trigonal In5GaP4As2 [P3m1] by r2SCAN0 -> calculated widest DOS gap near the Fermi level E_F 1.885 eV, calculated occupied-unoccupied gap 1.885 eV
rhombohedral AlCl3 [R-3], 2D sheet, 1 ML by HLE17 -> EA 3.4 eV